First-principles data

- Ir(hfac)(CO)2 adsorbed on Ir(111) precovered with 23.0 B per nm², 1.61 nm² cell, hfac: hexafluoroacetylacetonate: rev-vdW-DF2 (remark: the surface itself rearranges; the layer rearranges into a higher form than its reference, and a lower one may exist; the layer has a lower arrangement that the search missed; the search may have missed a lower arrangement of the layer) shortest bond from adsorbate Ir to surface B 2.12 Å, shortest bond from adsorbate O to surface B 1.38 Å, shortest bond from adsorbate C to surface B 1.59 Å, longest Ir-C bond length within the adsorbate 2.23 Å, longest C-O bond length within the adsorbate 1.45 Å, Ir-O bond length within the adsorbate 2.13 Å